Simulation summary

According to DFT (PBEsol), Ca2ZnO3 (space group Immm) has an electron effective mass of 0.36 electron masses.
According to DFT (PBEsol), hexagonal InGaS3 (space group P6_1) (-2% biaxial strain in the (0001) plane) has an electron effective mass of 0.20 electron masses.
According to SCAN+rVV10, trigonal ZrSnPtS6 (space group P-31c) (remark: doubtful) has an electron effective mass of 1.22 electron masses.
At the DFT (r2SCAN) level, monoclinic FrAgCu2S2 (space group C2/c) (P-1 order) (remark: doubtful) shows an electron effective mass of 0.48 electron masses.
According to vdW-DF-cx, monoclinic SiAsS3 (space group C2/m) (remark: doubtful) has an electron effective mass of 0.59 electron masses.
According to DFT (PBEsol), rhombohedral KTlI2 (space group R-3m) (at 4 GPa) has an electron effective mass of 0.32 electron masses.
According to mTASK, orthorhombic InB4N5 (space group Imm2) has an electron effective mass of 0.47 electron masses.
According to DFT (PBEsol), orthorhombic ordered Rb0.8Na0.2I (space group Immm) has an electron effective mass of 0.32 electron masses.
According to hybrid DFT (HSE06), tetragonal K5AgO2Se (space group P4/mmm) (+2% uniaxial strain along [001]) has an electron effective mass of 0.56 electron masses.
At the DFT (r2SCAN) level, Sc2NaAgTe4 (space group Ima2) (remark: doubtful) shows an electron effective mass of 0.64 electron masses.
At the DFT (LDA) level, tetragonal BaAg2O2 (space group I4_1/amd) shows an electron effective mass of 0.92 electron masses.
At the r2SCAN+rVV10 level, GaNF (space group C2/m) shows an electron effective mass of 0.82 electron masses.
According to DFT (PBEsol), monoclinic Mg2AgGaTe3Se (space group Cm) has an electron effective mass of 0.12 electron masses.
According to DFT (PBEsol), orthorhombic ordered Cd0.25Hg0.25Zn0.5S (space group Ama2) has an electron effective mass of 0.11 electron masses.
At the HSE12 level, rhombohedral Mg3Cd4Se7 (space group R3m) (on the lattice of Mg3Zn4Se7) shows an electron effective mass of 0.18 electron masses.
According to TASK, rhombohedral KAgC2N2 (space group R-3m) (-2% uniaxial strain along [1-100]) (remark: doubtful) has an electron effective mass of 0.99 electron masses.